At the DFT (r2SCAN) level, Ag$_2$SiS$_3$ (Cmc2$_1$) shows a volume of 21.3 Å³ per atom. According to DFT (r2SCAN), Sr$_2$ScGaO$_5$ (Ima2) has an electronic permittivity by r2SCAN of 3.65. According to r2SCAN+rVV10, the (010) surface of SiAs$_4$Se$_8$ (P1) has a surface energy of 0.15 J/m². According to DFT (r2SCAN), the (112) surface of YNiRh$_2$B (P4/mmm) (nonmagnetic calculation) has a surface energy of 2.34 J/m². At the DFT (r2SCAN) level, ZnPdF$_6$ (R-3) shows a density of 4.91 g/cm³, an energy above competing phases of -78 meV/atom and a cohesive energy of 3.23 eV/atom. Experiment gives ZnPdF6 (R-3) a density of 4.9 g/cm³ (LiSbF6 type, X-ray). At the DFT (r2SCAN) level, ScIrAl$_5$ (P4/mmm) shows a bulk modulus of 114 GPa. According to HISS, chalcopyrite silver gallium disulfide has a calculated band gap by HISS of 2.79 eV and a calculated excess of the least direct gap over the band gap by HISS of 0.00 eV. Experiment gives it a band gap of 2.7 eV. According to DFT (r2SCAN), the (100) surface of BaPd$_2$PbAs (P4/nmm) has a surface energy of 0.66 J/m². According to G0W0 with spin-orbit coupling, SrAuO$_2$ (C2/m) has a calculated band gap of 3.13 eV. According to r2SCAN, against HSE06's band edges, interstitial Cl in Zr3SnO8 (P-43m) has a defect's donor level, below the conduction-band bottom of 3.66 eV, a defect's acceptor level, above the valence-band top of 2.11 eV and a defect's deepest level, from the nearer band edge of 2.11 eV. According to r2SCAN+rVV10, LaLuTe$_6$ (Amm2) has a volume of 30.7 Å³ per atom. According to DFT (r2SCAN), BaNiAl$_4$ (Pmma) has a volume of 20.8 Å³ per atom. According to DFT (r2SCAN), a neutral vacant Zn site in L12 Pt$_3$Zn has a change of the net moment by a vacancy of 0.00 μB. At the DFT (r2SCAN) level, Ti$_2$WRe (Fm-3m) shows a formation energy of -0.13 eV per atom. According to DFT (r2SCAN), Mg$_2$Zn (Fm-3m) has a bulk modulus of 42 GPa. According to r2SCAN+rVV10, NbSe$_2$Cl$_2$ (P-1) has a calculated band gap of 1.17 eV.